Q: What does HSE06+D3 give for triclinic C4H6N2Se4 (space group No. 2) (at 1 GPa)?
A: The V/N is 12.9 Å³/atom.

Task: estimate the r²SCAN result for triclinic K2In2IBr5 (space group No. 1).
Answer: V/N 37.8 Å³/atom